Simulation summary

At the r2SCAN+rVV10 shifted to the HSE06 gap level, C$_{6}$H$_{16}$Br$_{4}$Cu$_{2}$N$_{2}$ (P2$_{1}$/c, No. 14) shows a refractive index at 589 nm nearly normal to the bc plane of 1.79, a refractive index at 589 nm at 9° to the c axis of 1.83 and an index of refraction for b-polarized light (589 nm) of 1.84.
At the r2SCAN level, La2Ag2Ga3 (C2/m) shows an average Bader charge of La of 1.37 e, an average Bader charge of Ag of -0.73 e and an average Bader charge of Ga of -0.42 e.
At the r2SCAN level, Sc$_{2}$ZrIr$_{3}$ (Cmmm, No. 65) shows an unscreened Drude plasma energy of 5.19 eV, a minimum Drude plasma frequency over polarization directions of 3.42 eV, a lowest volume plasmon energy E$_{p}$ of 13.39 eV, a −ε$_{1}$/ε$_{2}$ at 633 nm of 0.23, a solar absorptance α$_{s}$ (opaque) of 41 % and a fraction of daylight transmitted by a 10-nm-thick film of 32 %.
At the r2SCAN level, ScPtIn (Pnma, No. 62) shows a partial DOS of Sc 3d states at E$_{F}$ per eV and Sc atom of 0.70, a partial DOS of Pt 5d states at E$_{F}$ per eV and Pt atom of 0.17, a partial DOS of In 5s states at E$_{F}$ per eV and In atom of 0.032 and a partial DOS of In 5p states at E$_{F}$ per eV and In atom of 0.41.